Calculated properties

We ran BLYP on ZrIrCo4 intermetallic in F-43m (+0.5% uniaxial strain parallel to [001]) and found that its magnetic moment is 1.00 μB/atom.

When Li2ZnTi3O8 (lithium zinc titanium oxide) in P2_13 (under biaxial strain of +1.6% in the (001) plane) is calculated with PBEsol, the calculated lowest direct bandgap is 3.215 eV.